Calculated properties

S1 Sc2 Se1 Te1 (Cm, No. 8) / TM (remark: doubtful: it includes the strain energy of another functional's geometry) / mixing energy relative to Sc2Se2Te and Sc2S2Te in the R3m structure: 6.656 meV/atom